First-principles data

Calculations on a freestanding (011)-oriented ZrO$_2$ thin film 8 cation layers thick, cut from the ferroelectric orthorhombic Pca2_1 phase (bare slab, polar direction along c) with r2SCAN+rVV10 (remark: not checked against measurements; it may have no barrier to the lower form; only metastable; the k-mesh can miss a band edge) yield an ionization energy at the positive polar face of 4.74 eV, an E$_{vac}$ − E$_{VBM}$ at the negative polar surface of 6.45 eV, an electron affinity E$_{vac}$ − E$_C$ on the side with positive bound polarization charge of 1.87 eV, an electron affinity of the negative polar surface of 3.58 eV and a calculated E$_g$ (counting any surface states) of 2.87 eV.